Calculated properties

- decomposition of chemisorbed or physisorbed CH3C(CH2)NCCHN to surface-bound CH3C(CH)NCCHN and H on Co/Si-terminated CoSi2(110): harmonic transition-state theory on r2SCAN+rVV10//rev-vdW-DF2 (remark: the same calculation in rev-vdW-DF2 missed its lab check on barriers) lg(k_fwd/s⁻¹) at 200 °C 10.7, lg(k_fwd/s⁻¹) at 300 °C 11.2, lg(k_fwd/s⁻¹) at 400 °C 11.5, log10 of the reverse rate coefficient in s⁻¹ per surface site at 300 °C, for unit coverages of the reacting species 9.4